Simulation summary

compound	space group	functional	result
Ni3PdPt4Bi8	P-3m1	DFT-r2SCAN	calculated density 13.12 g/cm^3; average nearest-neighbor distance 2.748 Å; a-axis lattice constant 8.588 Å; unit cell dimension c 5.419 Å; Ni–neighbour distance averaged over the 8 closest atoms 2.767 Å; Pd–neighbour distance averaged over the 8 closest atoms 2.815 Å
La7LuSi8O28	P1	DFT-r2SCAN	calculated density 5.073 g/cm^3; average nearest-neighbor distance 1.755 Å; a-axis lattice constant 6.874 Å; b-axis lattice constant 6.965 Å; unit cell dimension c 12.46 Å; Lu–neighbour distance averaged over the 7 closest atoms 2.403 Å
FeTaNbS6	P1	HSE06+D3	calculated density 5.288 g/cm^3; average nearest-neighbor distance 2.328 Å; a-axis lattice constant 5.535 Å; b-axis lattice constant 5.535 Å; unit cell dimension c 6.445 Å; Ta–neighbour distance averaged over the 6 closest atoms 2.418 Å
Li2CuTaTe4	P-42m	DFT-PBEsol	calculated density 5.188 g/cm^3; average nearest-neighbor distance 2.626 Å; a-axis lattice constant 6.499 Å; unit cell dimension c 5.826 Å; Li–neighbour distance averaged over the 4 closest atoms 2.751 Å
Cs2WOBr3Cl2	Fmm2, orthorhombic	DFT-r2SCAN	calculated density 4.393 g/cm^3; average nearest-neighbor distance 2.604 Å; a-axis lattice constant 10.27 Å; b-axis lattice constant 10.55 Å; unit cell dimension c 10.83 Å; average nearest-neighbor distance for bromine atoms 2.619 Å
ordered HgSe0.2Te0.8	I-4, tetragonal	DFT-r2SCAN	calculated density 7.705 g/cm^3; average nearest-neighbor distance 2.770 Å; a-axis lattice constant 10.27 Å; unit cell dimension c 6.505 Å; Hg–neighbour distance averaged over the 4 closest atoms 2.816 Å
Hf3ZrTi2Ag6	Cmm2, orthorhombic	DFT-r2SCAN	calculated density 10.17 g/cm^3; average nearest-neighbor distance 2.830 Å; a-axis lattice constant 4.786 Å; b-axis lattice constant 14.39 Å; unit cell dimension c 6.494 Å; Zr–neighbour distance averaged over the 14 closest atoms 3.114 Å
NaLa2TlSeS3	Pm, monoclinic	DFT-PBEsol	calculated density 5.124 g/cm^3; average nearest-neighbor distance 2.926 Å; a-axis lattice constant 7.357 Å; b-axis lattice constant 4.257 Å; unit cell dimension c 7.418 Å; conventional-cell β 108.4 deg
NaZn2AlSeS3	Cm, monoclinic	DFT-PBEsol	calculated density 3.417 g/cm^3; average nearest-neighbor distance 2.342 Å; a-axis lattice constant 8.052 Å; b-axis lattice constant 8.206 Å; unit cell dimension c 6.528 Å; conventional-cell β 126.7 deg
Ti6V2FePt3N3	C2/m, monoclinic	DFT-r2SCAN	calculated density 9.087 g/cm^3; average nearest-neighbor distance 2.138 Å; a-axis lattice constant 9.696 Å; b-axis lattice constant 5.821 Å; unit cell dimension c 6.953 Å; conventional-cell β 93.13 deg
Hf3TiNi4Ga2Bi2	C2, monoclinic	DFT-HSE06	calculated density 10.75 g/cm^3; average nearest-neighbor distance 2.506 Å; a-axis lattice constant 8.420 Å; b-axis lattice constant 11.91 Å; unit cell dimension c 5.955 Å; conventional-cell β 134.6 deg
Zn4N2HF	F222, orthorhombic	DFT-HSE06	calculated density 5.903 g/cm^3; average nearest-neighbor distance 2.097 Å; F–neighbour distance averaged over the 4 closest atoms 2.101 Å; H–neighbour distance averaged over the 4 closest atoms 2.094 Å